With DFT-HSE06, we obtain for tetragonal Ta$_{8}$SiGe$_{3}$ [P422] a lowest zone-center optical phonon frequency (negative if imaginary) of 80.77 cm⁻¹.
Calculations on monoclinic Mo$_{3}$Ni$_{2}$ [C2/m] (on the lattice of Fe3Ni2) with DFT-HSE06 yield a theoretical VBM–CBM gap of 0.00 eV.